First-principles data

1. BaAu6Si (space group R-3m): r2SCAN meta-GGA shear modulus 17.4 GPa, Young's modulus 49.2 GPa, Poisson ratio 0.41, density 12.6 g/cm³, hydrostatic bulk modulus 89.7 GPa, universal anisotropy index 2.5